r²SCAN run on In₄P₃Sb (Pmm2) finished: highest zone-centre vibration of the computed cell = 321.5 cm⁻¹
PBEsol run on PbHg₃TeSe₃ (Cm) (remark: doubtful: two programs disagree under PBEsol) finished: mean electron effective mass = 0.16 m_e
HSE06 run on TaNiSi (F4̄3m), biaxially strained by +2% in the (001) plane, cell otherwise fixed finished: density of states within about 0.2 eV of the Fermi level = 0.509 states/eV per atom, mean Fermi velocity = 5.105 10⁵ m/s, energy relative to the unstrained cell = 15.72 meV/atom, mean in-plane stress, positive in tension = 8.186 GPa
optB88-vdW run on NaYIn₂Cl₆ (R3) finished: formation energy = -2.10 eV/atom
r²SCAN run on BaNiF₆ (R3̄m), ε_[11̄00] = +2%, uniaxial finished: volume = 13.6 Å³/atom
rVV10 run on BiGaO₂S (P4mm) finished: mean electron effective mass = 0.30 m_e
r²SCAN run on CsBaP (P4/nmm) finished: lattice constant a = 5.678 Å, lattice constant c = 8.130 Å, density = 3.816 g/cm³, mean distance to the nearest neighbour = 3.426 Å
PBEsol run on Cd₂Zn₅S₇ (R3m) finished: hole mass (harmonic mean over directions) = 0.520 m_e, shear modulus (Hill average) = 27.51 GPa, Young's modulus (Hill average) = 73.16 GPa, elastic constant C11 = 107.8 GPa, elastic constant C12 = 54.17 GPa
rVV10 run on In3Ga3SeS2Te3 (P1) finished: lowest optical phonon at the zone centre (negative if imaginary) = 42.74 cm⁻¹
r²SCAN run on Hf₂RhAl₃ (R3̄m) finished: volume = 16.6 Å³/atom
r²SCAN run on YSAt (P2₁/m) finished: mean distance from the Y site to its 3 nearest neighbours = 2.644 Å
HSE06 run on Sc₂Te (I4/mmm), -1.5% isotropic strain within the (001) plane finished: density of states within about 0.2 eV of the Fermi level = 0.691 states/eV per atom, energy relative to the unstrained cell = 4.592 meV/atom, mean in-plane stress, positive in tension = -2.354 GPa
HSE12 run on PbCu₂O₃ (Cmmm) finished: computed band gap = 0.00 eV
r²SCAN run on Mg₂CdO₃ (Immm) finished: formation energy = -2.32 eV/atom
r2SCAN+SOC run on MgSc₂Ta (Cmmm) finished: density of states within about 0.2 eV of the Fermi level = 1.027 states/eV per atom, mean Fermi velocity = 2.490 10⁵ m/s
LDA run on MnZrF₆ (R3̄) finished: largest spin moment on one atom = 4.854 μB
r2SCAN+D4 run on Sb₂Se₂Te (R3̄m), at a pressure of 3 GPa finished: computed band gap = 0.21 eV
r²SCAN run on MnSnF₆ (Fm3̄m) (remark: not the ground state; doubtful: two programs disagree under PBEsol; without LO-TO splitting) finished: highest zone-center phonon frequency = 609 cm-1
PBEsol run on Nb₃Cu₂ (I4/mmm) (remark: doubtful: it relaxed to a cell whose proportions differ from the given one's by over 8%) finished: volume = 15.3 Å³/atom
r²SCAN run on Ag3NbS2TeSe (Cm), +2% biaxial strain in the (001) plane finished: volume = 30.2 Å³/atom
PBEsol run on MgAuPtAl (F4̄3m), using the MgRhPtAl cell parameters finished: electron-phonon coupling constant λ = 0.408, electrons' mean free path at 300 K = 19.57 nm
M06-SX run on Hf4N (Pm-3m) finished: computed band gap = 0.00 eV
HISS run on Ca2Ag3 (P-3m1) finished: density of states within about 0.2 eV of the Fermi level = 0.434 states/eV per atom
PBEsol+U run on SrNiTeO6 (P312) (remark: doubtful) finished: hole mass (harmonic mean over directions) = 3.220 m_e